Simulation summary

GeCSi6O16 (No. 81) was studied in revPBE (remark: doubtful: it includes the strain energy of another functional's geometry), where its energy of mixing from GeSi3O8 and CSi3O8 in the P-4 structure equals 0.414 meV/atom.